Simulation summary

We ran PET-OMat-S (machine-learned potential) on PtIr2NiSi4 (platinum iridium nickel silicide) in Pm (remark: without LO-TO splitting) and found that its highest phonon wavenumber at q = 0 (without LO–TO splitting) is 434 cm-1.